Calculated properties

[phonons at Γ and the response to a field (r2SCAN+rVV10)] BeZn₃S₄ (space group R3m): static permittivity, as AMSET was given it = 8.2, polar phonon's effective energy = 48 meV
[DFT-r2SCAN] Tl₂Ho₅Sb₂ (401) (space group Cmce): surface energy = 1.0 J/m²